orthorhombic HfSeH2 (space group Pmn21, no. 31) by r²SCAN => longest distance from H to its first shell of neighbours 2.167 Å
PH2F3 (space group Cmcm), at 0.5 GPa by HSE06+D3 => longest distance from H to its first shell of neighbours 1.380 Å, change in volume -3.830 %
SiHF3 (space group Cmc21) by HSE06+D3 => longest distance from H to its first shell of neighbours 1.451 Å